DFT results

Calculations on the metal atom (of those within 4 Å) whose 1s level changes most at an O vacancy (charge +2) in non-crystalline In-Zn oxide of metal composition In:Zn = 1:2 with LAK ΔSCF on r2SCAN geometries (remark: not checked against measurements; a learned potential made the glass; some sites include a lasting rearrangement of the glass) yield a site-to-site variation (1σ) in the Zn 2p core-level shift across the 22 sites where the atom in question is Zn of 0.35 eV.
Calculations on the nearest metal to an H on metal at an O vacancy holding two H (charge +2) in amorphous In-Zn oxide (In:Zn = 1:5) with HSE06 ΔSCF on r2SCAN geometries (remark: not checked against measurements; a learned potential made the glass; some sites include a lasting rearrangement of the glass) yield a site-to-site variation (1σ) in the Zn 2p core-level shift across the 5 sites where the atom in question is Zn of 0.13 eV.